With HSE06, we obtain for the (100) surface of Zr3S (I-4) (10.7 Å film) a computed bandgap energy of 0.00 eV.
With MS-B86bl, we obtain for the (010) surface of InGaPSb (Cm) (6.3 Å film) (remark: doubtful: it includes the strain energy of another functional's geometry) a specific surface energy of 0.44 J m-2.